DFT results

## adsorbed CH3CH2C(O)CHCCCH on Ir(100)
rev-vdW-DF2 results
nearest surface Ir distance from adsorbate C: 2.03 Å
nearest surface Ir distance from adsorbate O: 2.00 Å
longest C–C bond in the adsorbed species: 1.53 Å
carbon–oxygen bond length in the adsorbate: 1.37 Å